DFT results

DFT-PBEsol gives tetragonal Ag₂BaTe₂ [#139] a lowest optical phonon at the zone centre (negative if imaginary) of 53.41 cm⁻¹.
HSE06+D3 predicts that orthorhombic BrH₃Si [#31] has a lowest optical phonon at the zone centre (negative if imaginary) of 25.53 cm⁻¹.